Calculated properties

Calculations on a wurtzite Al0.75Sc0.25N(0001) capacitor with Co(0001) electrodes under short-circuit boundary conditions (single-domain film 8 cation planes thick, atomically sharp interfaces, less abundant cation ordered in zigzag chains, hexagonal close-packed cobalt strained to match the film) with PBEsol on r²SCAN+rVV10 geometries (remark: the same calculation in r2SCAN+rVV10 missed its lab check; an electrode reconstructed; includes any change in the interface's bonding) yield an electron barrier with polarization pointing away from the electrode minus that with it pointing toward the electrode of -0.27 eV. With spin-polarized r²SCAN+rVV10 on geometries relaxed without spin, we obtain for a shorted capacitor of polar (Pca21) ZrO2 (001) between W-ended WN(0001) electrodes (8 cation planes thick, NiAs-type WN strained to fit the film, abrupt single-domain model, polarization counted from cubic fluorite) (remark: the same calculation in r2SCAN+rVV10 missed its lab check; the electrode is strained by up to 6.8%; includes any change in the interface's bonding) an electron barrier with polarization pointing away from the electrode minus that with it pointing toward the electrode of 0.06 eV. With TASK on r²SCAN+rVV10 geometries, we obtain for the short-circuited Mo(110)/Pca2_1-Hf0.5Zr0.5O2(001)/Mo(110) heterostructure (8 cation planes thick, ordered alloy, bcc Mo strained to fit the film, abrupt single-domain model, polarization counted from cubic fluorite, with Ti in place of all the outermost cations at its top interface, at the top electrode) (remark: the same calculation in r2SCAN+rVV10 missed its lab check; includes any change in the interface's bonding) an electron barrier with polarization pointing away from the electrode minus that with it pointing toward the electrode of -0.82 eV. With LDA on r²SCAN+rVV10 geometries, we obtain for the short-circuited W(110)/Pca2_1-Hf0.5Zr0.5O2(001)/W(110) heterostructure (8 cation planes thick, ordered alloy, bcc W strained to fit the film, abrupt single-domain model, polarization counted from cubic fluorite, with La in place of all the outermost cations and 1/2 O removed for each outermost cation at its top interface, at the top electrode) (remark: the same calculation in r2SCAN+rVV10 missed its lab check; includes any change in the interface's bonding) an electron barrier with polarization pointing away from the electrode minus that with it pointing toward the electrode of 0.65 eV. With PBEsol with a finer k-mesh on r²SCAN+rVV10 geometries, we obtain for a shorted capacitor of wurtzite Al0.67Sc0.33N (0001) between Pt(111) electrodes (8 cation planes thick, ordered alloy with zigzag chains of the rarer cation, fcc Pt strained to fit the film, abrupt single-domain model, with 1/3 H added for each outermost cation at its top interface, at the bottom electrode) (remark: the same calculation in r2SCAN+rVV10 missed its lab check; includes any change in the interface's bonding) an electron barrier with polarization pointing away from the electrode minus that with it pointing toward the electrode of -0.29 eV. Calculations on the short-circuited Ru(0001)/Pca2_1-Hf0.5Zr0.5O2(111)/Ru(0001) heterostructure (6 cation planes thick, ordered alloy, hcp Ru strained to fit the film, abrupt single-domain model, polarization counted from cubic fluorite, with W in place of all the outermost cations and 1 O added for each outermost cation at its top interface, at the top electrode) with PBEsol on r²SCAN+rVV10 geometries (remark: the same calculation in r2SCAN+rVV10 missed its lab check; includes any change in the interface's bonding) yield an electron barrier with polarization pointing away from the electrode minus that with it pointing toward the electrode of 0.31 eV. With PBEsol with a finer k-mesh on r²SCAN+rVV10 geometries, we obtain for a short-circuited Pt(001)/PbTiO3(001)/Pt(001) capacitor with a tetragonal P4mm film (13 cation planes thick, ending in PbO, fcc Pt strained to fit the film, abrupt single-domain model) (remark: the same calculation in r2SCAN+rVV10 missed its lab check; includes any change in the interface's bonding) an electron barrier with polarization pointing away from the electrode minus that with it pointing toward the electrode of 0.33 eV. Calculations on a wurtzite AlN(0001) film sandwiched between two Al(111) electrodes under short-circuit boundary conditions (8-cation-plane slab, fcc Al epitaxially strained to the slab, atomically abrupt contacts, no domain walls) with r²SCAN+rVV10 (remark: this method missed its lab check; an electrode reconstructed; includes any change in the interface's bonding) yield an electron barrier with polarization pointing away from the electrode minus that with it pointing toward the electrode of -0.09 eV, a ferroelectric modulation of the electron barrier height after scaling to a thick film (polarisation away from minus towards the electrode) of -0.09 eV and an effective screening length of the metal–ferroelectric interface of -0.003 Å. Calculations on a short-circuited Pd(001)/BaTiO3(001)/Pd(001) capacitor with a tetragonal P4mm film (17 cation planes thick, ending in BaO, fcc Pd strained to fit the film, abrupt single-domain model) with spin-polarized r²SCAN+rVV10 on geometries relaxed without spin (remark: the same calculation in r2SCAN+rVV10 missed its lab check; includes any change in the interface's bonding) yield an electron barrier with polarization pointing away from the electrode minus that with it pointing toward the electrode of 0.33 eV. With r²SCAN+rVV10, we obtain for a short-circuited thin-film capacitor of (001)-oriented P4mm PbTiO3 contacted by the SrO planes of two SrRuO3(001) electrodes (17 cation layers, TiO2-terminated, -2% biaxial strain, cubic perovskite SrRuO3 strained to match the film, abrupt interfaces, single domain) (remark: this method missed its lab check; sensitive to spin; carriers spilled into the film in r2SCAN+rVV10, so barriers and fields reflect a pinned band edge, not the interface; includes any change in the interface's bonding) an electron barrier with polarization pointing away from the electrode minus that with it pointing toward the electrode of 2.34 eV, a ferroelectric modulation of the electron barrier height after scaling to a thick film (polarisation away from minus towards the electrode) of 3.61 eV and an effective screening length of the metal–ferroelectric interface of 0.145 Å. With TASK on r²SCAN+rVV10 geometries, we obtain for a short-circuited Ag(001)/BaTiO3(001)/Ag(001) capacitor with a tetragonal P4mm film (17 cation planes thick, ending in BaO, fcc Ag strained to fit the film, abrupt single-domain model) (remark: the same calculation in r2SCAN+rVV10 missed its lab check; sensitive to the k-mesh; includes any change in the interface's bonding) an electron barrier with polarization pointing away from the electrode minus that with it pointing toward the electrode of 0.90 eV. With PBEsol on r²SCAN+rVV10 geometries, we obtain for (0001)-oriented wurtzite Al0.67Sc0.33N between short-circuited cobalt-terminated CoAl(001) electrodes (8-cation-layer monodomain film, minority cations ordered in zigzag chains, sharp interfaces, CsCl-structure CoAl electrodes strained to the film lattice) (remark: the same calculation in r2SCAN+rVV10 missed its lab check; sensitive to spin; includes any change in the interface's bonding) an electron barrier with polarization pointing away from the electrode minus that with it pointing toward the electrode of 1.03 eV. With PBEsol with a finer k-mesh on r²SCAN+rVV10 geometries, we obtain for (0001)-oriented wurtzite AlN between short-circuited oxygen-terminated RuO2(100) electrodes (single polar domain, 8 cation layers thick, RuO2 (rutile structure) strained to the film's in-plane lattice) (remark: the same calculation in r2SCAN+rVV10 missed its lab check; an electrode reconstructed; an interface reacted; includes any change in the interface's bonding) an electron barrier with polarization pointing away from the electrode minus that with it pointing toward the electrode of 1.32 eV. Calculations on (0001)-oriented wurtzite Al0.67Sc0.33N between short-circuited titanium-terminated TiN(111) electrodes (8 cation planes thick, ordered alloy with zigzag chains of the rarer cation, rock-salt TiN strained to fit the film, abrupt single-domain model, with 1/3 N removed for each outermost cation at its top interface, at the bottom electrode) with RPBE on r²SCAN+rVV10 geometries (remark: the same calculation in r2SCAN+rVV10 missed its lab check; the electrode is strained by up to 5.6%; includes any change in the interface's bonding) yield an electron barrier with polarization pointing away from the electrode minus that with it pointing toward the electrode of -1.11 eV. Calculations on a metal–ferroelectric–metal stack (P4mm BaTiO3 (001) film, IrAl (001) electrodes with Ir termination, short-circuited) (17-cation-layer film, BaO termination, CsCl-structured IrAl strained to the film lattice, abrupt monodomain model) with LDA on r²SCAN+rVV10 geometries (remark: the same calculation in r2SCAN+rVV10 missed its lab check; the electrode is strained by up to 6.2%; carriers spilled into the film in r2SCAN+rVV10, so barriers and fields reflect a pinned band edge, not the interface; includes any change in the interface's bonding) yield an electron barrier with polarization pointing away from the electrode minus that with it pointing toward the electrode of -0.76 eV. With r²SCAN+rVV10, we obtain for a short-circuited ZrN(111)/Hf0.5Zr0.5O2(001)/ZrN(111) capacitor with a polar Pca2_1 film and Zr-terminated electrodes (cation-ordered monodomain film of 8 cation layers, rocksalt ZrN electrodes strained to the film lattice, sharp interfaces, P relative to cubic fluorite) (remark: this method missed its lab check; the electrode is strained by up to 6.7%; a band edge is near the Fermi level in r2SCAN+rVV10, so carriers may spill into the film; includes any change in the interface's bonding) an electron barrier with polarization pointing away from the electrode minus that with it pointing toward the electrode of 0.69 eV, a ferroelectric modulation of the electron barrier height after scaling to a thick film (polarisation away from minus towards the electrode) of 0.84 eV and an effective screening length of the metal–ferroelectric interface of 0.068 Å. With RPBE on r²SCAN+rVV10 geometries, we obtain for a metal–ferroelectric–metal stack (P4mm BaTiO3 (001) film, CoAl (001) electrodes with Co termination, short-circuited) (16 cation planes thick, ending in TiO2 below and BaO above, CsCl-type CoAl strained to fit the film, abrupt single-domain model, at the bottom electrode) (remark: the same calculation in r2SCAN+rVV10 missed its lab check; carriers spilled into the film in r2SCAN+rVV10, so barriers and fields reflect a pinned band edge, not the interface; sensitive to spin; includes any change in the interface's bonding) an electron barrier with polarization pointing away from the electrode minus that with it pointing toward the electrode of 0.56 eV. With PBEsol with a finer k-mesh on r²SCAN+rVV10 geometries, we obtain for a wurtzite Al0.67Sc0.33N(0001) capacitor with B-terminated TiB2(0001) electrodes under short-circuit boundary conditions (8-cation-layer monodomain film, minority cations ordered in zigzag chains, sharp interfaces, AlB2-structure TiB2 electrodes strained to the film lattice) (remark: the same calculation in r2SCAN+rVV10 missed its lab check; the electrode is strained by up to 6.8%; an electrode reconstructed; includes any change in the interface's bonding) an electron barrier with polarization pointing away from the electrode minus that with it pointing toward the electrode of -1.30 eV. With PBEsol on r²SCAN+rVV10 geometries, we obtain for a short-circuited Pd(001)/PbTiO3(001)/Pd(001) capacitor with a tetragonal P4mm film (17 cation planes thick, ending in TiO2, fcc Pd strained to fit the film, abrupt single-domain model) (remark: the same calculation in r2SCAN+rVV10 missed its lab check; carriers spilled into the film in r2SCAN+rVV10, so barriers and fields reflect a pinned band edge, not the interface; includes any change in the interface's bonding) an electron barrier with polarization pointing away from the electrode minus that with it pointing toward the electrode of 1.00 eV. Calculations on a short-circuited thin-film capacitor of (001)-oriented P4mm BaTiO3 contacted by the RuO2 planes of two SrRuO3(001) electrodes (17 cation layers, BaO-terminated, -1% biaxial strain, cubic perovskite SrRuO3 strained to match the film, abrupt interfaces, single domain) with PBEsol with a finer k-mesh on r²SCAN+rVV10 geometries (remark: the same calculation in r2SCAN+rVV10 missed its lab check; sensitive to spin; a band edge is near the Fermi level in r2SCAN+rVV10, so carriers may spill into the film; includes any change in the interface's bonding) yield an electron barrier with polarization pointing away from the electrode minus that with it pointing toward the electrode of 0.87 eV. Calculations on a shorted capacitor of polar (Pca21) ZrO2 (001) between Cu(111) electrodes (8 cation planes thick, fcc Cu strained to fit the film, abrupt single-domain model, polarization counted from cubic fluorite) with LDA on r²SCAN+rVV10 geometries (remark: the same calculation in r2SCAN+rVV10 missed its lab check; includes any change in the interface's bonding) yield an electron barrier with polarization pointing away from the electrode minus that with it pointing toward the electrode of -0.27 eV. With r²SCAN+rVV10, we obtain for the short-circuited Rh(110)/Pca2_1-Hf0.5Zr0.5O2(001)/Rh(110) heterostructure (8-cation-layer film, cation-ordered, fcc Rh electrodes strained to the film's lattice, monodomain, sharp interfaces, polarization referenced to the cubic fluorite phase) (remark: this method missed its lab check; includes any change in the interface's bonding) an electron barrier with polarization pointing away from the electrode minus that with it pointing toward the electrode of -0.11 eV, a ferroelectric modulation of the electron barrier height after scaling to a thick film (polarisation away from minus towards the electrode) of -0.10 eV and an effective screening length of the metal–ferroelectric interface of -0.008 Å. With PBEsol on r²SCAN+rVV10 geometries, we obtain for (0001)-oriented wurtzite Al0.75Y0.25N between short-circuited tantalum-terminated TaN(111) electrodes (8-cation-layer film, minority cations ordered in zigzag chains, NaCl-type TaN electrodes strained to the film's lattice, monodomain, sharp interfaces) (remark: the same calculation in r2SCAN+rVV10 missed its lab check; the electrode is strained by up to 7.8%; an electrode reconstructed; includes any change in the interface's bonding) an electron barrier with polarization pointing away from the electrode minus that with it pointing toward the electrode of -0.37 eV. With TASK on r²SCAN+rVV10 geometries, we obtain for a short-circuited Pt(001)/BaTiO3(001)/Pt(001) capacitor with a tetragonal P4mm film (13 cation planes thick, ending in TiO2, fcc Pt strained to fit the film, abrupt single-domain model) (remark: the same calculation in r2SCAN+rVV10 missed its lab check; carriers spilled into the film in r2SCAN+rVV10, so barriers and fields reflect a pinned band edge, not the interface; includes any change in the interface's bonding) an electron barrier with polarization pointing away from the electrode minus that with it pointing toward the electrode of 0.64 eV.